crystal & symmetry & case & theory & remark & result & experimental value \\
\hline
orthorhombic NiMgGa & Amm2 & - & PET-OMat-S (machine-learned potential) & - & shear modulus (Hill average) 40.68 GPa; Young's modulus (Hill average) 104.3 GPa; Poisson's ratio (Hill average) 0.282; longitudinal speed of sound in a polycrystal 5.136 km/s; transverse speed of sound in a polycrystal 2.831 km/s; elastic Debye temperature 367.8 K & - \\
cubic HfRhCuSn & F$\bar{4}$3m & - & HISS & - & shear modulus (Hill average) 39.11 GPa; Young's modulus (Hill average) 109.2 GPa; elastic constant C11 188.1 GPa; elastic constant C12 167.1 GPa; elastic constant C44 86.34 GPa; Poisson's ratio (Hill average) 0.396 & - \\
trigonal HgZn$_{5}$Te$_{6}$ & P3m1 & - & Stillinger-Weber (force field) & - & shear modulus (Hill average) 18.88 GPa; Young's modulus (Hill average) 50.28 GPa; elastic constant C11 78.14 GPa; elastic constant C12 38.21 GPa; elastic constant C13 34.66 GPa; elastic constant C33 76.97 GPa & - \\
trigonal ordered Fr$_{3}$TeSe$_{0.5}$S$_{0.5}$ & P3 & - & PET-MAD-S 1.6 (machine-learned potential) & - & shear modulus (Hill average) 4.55 GPa; Young's modulus (Hill average) 12.23 GPa; highest zone-centre vibration of the computed cell 246.0 cm⁻¹; Poisson's ratio (Hill average) 0.344; longitudinal speed of sound in a polycrystal 1.784 km/s; transverse speed of sound in a polycrystal 0.870 km/s & - \\
Fr2K6Te3Se & Fmm2 & - & PET-MAD-S 1.6 (machine-learned potential) & - & shear modulus (Hill average) 5.62 GPa; Young's modulus (Hill average) 14.78 GPa; Poisson's ratio (Hill average) 0.315; longitudinal speed of sound in a polycrystal 2.505 km/s; transverse speed of sound in a polycrystal 1.301 km/s; elastic Debye temperature 119.6 K & - \\
tetragonal SrLi$_{2}$O$_{2}$ & I4$_{1}$/amd & - & PBEsol & - & shear modulus (Hill average) 40.21 GPa; Young's modulus (Hill average) 101.5 GPa; elastic constant C11 117.6 GPa; elastic constant C12 23.10 GPa; elastic constant C13 52.80 GPa & - \\
SrNi2In2 & I4/mmm & - & PET-OMat-S (machine-learned potential) & - & shear modulus (Hill average) 25.96 GPa; Young's modulus (Hill average) 68.93 GPa; elastic constant C11 103.9 GPa; elastic constant C12 38.99 GPa; elastic constant C13 54.74 GPa; elastic constant C33 96.30 GPa & - \\
Ag5Sn & C2 & - & PET-MAD-S 1.6 (machine-learned potential) & - & shear modulus (Hill average) 24.92 GPa; Young's modulus (Hill average) 68.07 GPa; Poisson's ratio (Hill average) 0.366; longitudinal speed of sound in a polycrystal 3.440 km/s; transverse speed of sound in a polycrystal 1.582 km/s; elastic Debye temperature 201.4 K & - \\
CdO & Pm-3n & - & PET-OMAD-S (machine-learned potential) & - & shear modulus (Hill average) 11.87 GPa; Young's modulus (Hill average) 34.02 GPa; elastic constant C11 115.3 GPa; elastic constant C12 68.27 GPa; elastic constant C44 7.23 GPa; Poisson's ratio (Hill average) 0.432 & - \\
tetragonal Ir$_{4}$Ga$_{3}$Ge & P4/mmm & - & PET-OMat-S (machine-learned potential) & - & shear modulus (Hill average) 57.88 GPa; Young's modulus (Hill average) 158.8 GPa; elastic constant C11 356.6 GPa; elastic constant C12 80.24 GPa; elastic constant C13 181.2 GPa; elastic constant C33 255.7 GPa & - \\
monoclinic Ag$_{2}$HgGeSSe$_{3}$ & Cm & - & PET-OMAD-S (machine-learned potential) & - & shear modulus (Hill average) 14.34 GPa; Young's modulus (Hill average) 39.46 GPa; Poisson's ratio (Hill average) 0.376; longitudinal speed of sound in a polycrystal 3.377 km/s; transverse speed of sound in a polycrystal 1.507 km/s; elastic Debye temperature 173.3 K & - \\
hexagonal Ti$_{2}$TaB$_{6}$ & P6/mmm & - & MACE-MPA-0 (machine-learned potential) & - & shear modulus (Hill average) 253.9 GPa; Young's modulus (Hill average) 583.1 GPa; elastic constant C11 701.1 GPa; elastic constant C12 100.9 GPa; elastic constant C13 158.8 GPa; elastic constant C33 348.9 GPa & - \\
monoclinic TaNbRuCu & P2/m & - & MACE-MPA-0 (machine-learned potential) & - & shear modulus (Hill average) 36.61 GPa; Young's modulus (Hill average) 102.8 GPa; Poisson's ratio (Hill average) 0.405; longitudinal speed of sound in a polycrystal 4.389 km/s; transverse speed of sound in a polycrystal 1.758 km/s; elastic Debye temperature 238.4 K & - \\
Ba3Sn2S7 & I4/mmm & - & PET-OMat-S (machine-learned potential) & - & shear modulus (Hill average) 19.43 GPa; Young's modulus (Hill average) 51.22 GPa; elastic constant C11 67.40 GPa; elastic constant C12 42.46 GPa; elastic constant C13 28.17 GPa; elastic constant C33 90.04 GPa & - \\
orthorhombic NbAuLi & Cmme & - & SevenNet-0 (machine-learned potential) & doubtful: it relaxed to a cell whose proportions differ from the given one's by over 8% & shear modulus (Hill average) 12.87 GPa; Young's modulus (Hill average) 36.38 GPa; elastic constant C11 70.59 GPa; elastic constant C12 67.75 GPa; elastic constant C13 67.98 GPa; elastic constant C33 85.47 GPa & - \\
orthorhombic Al$_{4}$CSO$_{3}$ & Cmc2$_{1}$ & - & PBEsol & - & shear modulus (Hill average) 62.37 GPa; Young's modulus (Hill average) 160.6 GPa; highest zone-centre vibration of the computed cell 829.6 cm⁻¹; energy of mixing from Al4CO4 and Al4CS4 in the Cmc21 structure -33.11 meV/atom; Poisson's ratio (Hill average) 0.287; longitudinal speed of sound in a polycrystal 8.752 km/s & - \\
cubic ScPtPdIn & F$\bar{4}$3m & - & MACE-MPA-0 (machine-learned potential) & - & shear modulus (Hill average) 27.34 GPa; Young's modulus (Hill average) 76.22 GPa; Poisson's ratio (Hill average) 0.394 & - \\
cubic MgZrRhAl & F$\bar{4}$3m & - & PBEsol & - & shear modulus (Hill average) 57.92 GPa; Young's modulus (Hill average) 151.8 GPa; elastic constant C11 172.6 GPa; elastic constant C12 113.8 GPa; elastic constant C44 90.96 GPa & - \\
orthorhombic Ta$_{2}$O$_{5}$ & Cmmm & under 4.5 GPa & PBEsol & - & shear modulus (Hill average) 68.86 GPa; Young's modulus (Hill average) 189.2 GPa; Poisson's ratio (Hill average) 0.374; longitudinal speed of sound in a polycrystal 6.646 km/s; transverse speed of sound in a polycrystal 2.985 km/s & Ta2O5 (amorphous): Young's modulus = 140 GPa (500 nm thick deposited film, nanoindentation); Ta2O5 (phase not stated): shear modulus = 58 GPa (effective C44 of textured sputtered film, surface acoustic waves), Poisson's ratio = 0.29 (film), longitudinal speed of sound = 4.8 km/s (textured sputtered film, surface acoustic waves), transverse speed of sound = 2.6 km/s (textured sputtered film, surface acoustic waves) \\
Sr2MnSeO6 & I4/m & - & PBEsol & not the ground state & shear modulus (Hill average) 51.11 GPa; Young's modulus (Hill average) 139.1 GPa; elastic constant C11 285.6 GPa; elastic constant C12 93.52 GPa; elastic constant C13 118.2 GPa; elastic constant C33 271.7 GPa & - \\
tetragonal Au$_{2}$In$_{2}$SnSb & P$\bar{4}$m2 & - & MACE-MPA-0 (machine-learned potential) & - & shear modulus (Hill average) 8.56 GPa; Young's modulus (Hill average) 24.51 GPa; elastic constant C11 74.19 GPa; elastic constant C12 57.28 GPa; elastic constant C13 47.99 GPa; elastic constant C33 86.75 GPa & - \\
tetragonal MgZr$_{2}$Ge & P4/mmm & - & PET-MAD-S 1.6 (machine-learned potential) & - & shear modulus (Hill average) 39.54 GPa; Young's modulus (Hill average) 103.1 GPa; elastic constant C11 117.1 GPa; elastic constant C12 87.67 GPa; elastic constant C13 62.31 GPa; elastic constant C33 130.4 GPa & - \\
In2GaAlSb4 & P3m1 & - & PET-OMAD-S (machine-learned potential) & - & shear modulus (Hill average) 21.91 GPa; Young's modulus (Hill average) 56.51 GPa; elastic constant C11 74.35 GPa; elastic constant C12 32.17 GPa; elastic constant C13 25.31 GPa; elastic constant C33 88.77 GPa & - \\
monoclinic NaCd$_{2}$GaSe$_{3}$S & Cm & - & PET-MAD-S 1.6 (machine-learned potential) & - & shear modulus (Hill average) 13.02 GPa; Young's modulus (Hill average) 35.44 GPa; highest zone-centre vibration of the computed cell 329.3 cm⁻¹; energy of mixing from NaCd2GaS4 and NaCd2GaSe4 in the I-42m structure 1.548 meV/atom; Poisson's ratio (Hill average) 0.361; longitudinal speed of sound in a polycrystal 3.629 km/s & - \\